Calculated properties

Calculations on a neutral Na interstitial in Na4RbI5 in #12 (30-site supercell) with DFT (PBEsol) yield a calculated widest DOS gap near the Fermi level E_F of 3.409 eV and a calculated HOMO-LUMO energy gap ΔE_HL of 0.000 eV.
Calculations on a Pb atom occupying an Al lattice site in AlZnCu2Se4 in #121 (1 out of 4) with PET-OMat-S (machine-learned potential) yield an energy of substitution of 1.63 eV.
Calculations on the (100) surface of Pd5Au2Te in I4/mmm (4.1 Å film) with DFT (PBEsol) yield a density of electronic states g(E) within roughly 0.2 eV on either side of the Fermi level of 0.805 states/eV per atom.
With DFT (PBEsol), we obtain for MoZnF6 in #148 a highest spin magnetic moment among all atomic sites of 1.234 μB.
With SG4, we obtain for Ag2Y8Cd5Mg in #139 (remark: doubtful: it includes the strain energy of another functional's geometry) a ΔH_f of -0.32 eV/atom.
With DFT (PBEsol), we obtain for InZnZr2 in #47 a calculated E_gap of 0.00 eV.
Calculations on a neutral B vacancy defect in Ir5Sc2B4 in #69 (33-site supercell) with HSE06 hybrid DFT yield a density of electronic states g(E) within roughly 0.4 eV on either side of the Fermi level of 0.180 states/eV per atom.
With r²SCAN+D3(BJ), we obtain for YHBrI in #160 an orientationally averaged effective hole mass (harmonic average) of 0.970 m0.
With HSE06 hybrid DFT, we obtain for a Nb2Si(101) slab in #140 (slab thickness = 3.9 Å) a density of electronic states g(E) within roughly 0.2 eV on either side of the Fermi level of 0.640 states/eV per atom.
Calculations on Co3Ru3Mo2 in #38 with r2SCAN meta-GGA yield a lattice parameter along the a axis of 4.195 Å, a lattice constant b of 5.314 Å and a cell length c of 9.126 Å.
Calculations on neutral interstitial O in GaNbMg14 in #187 (32-site supercell) with r2SCAN meta-GGA yield a maximum change in position of a host atom of 0.107 Å.
Calculations on an Ag atom occupying a Ni lattice site (9-fold site) in ZnNiGd in #157 (1 out of 9) with r2SCAN meta-GGA (remark: doubtful: it includes the strain energy of another functional's geometry) yield an energy of substitution of 0.39 eV.